Calculated properties

At the HSE06 hybrid DFT level, near-interfacial V_O in model 2 of an amorphous SiO₂/InGaZnO₄ bilayer, both layers amorphous (1.8 Å into the amorphous SiO2 from interface 2, total charge +2, reaction: H in the O vacancy + H on a nearby anion → the vacancy + H2) (remark: one path at one site in one model; not checked against measurements) shows an Ea,fwd of 1.70 eV, an activation energy for the reverse reaction, Ea,r of 1.07 eV and a reaction energy, ΔE of 0.63 eV.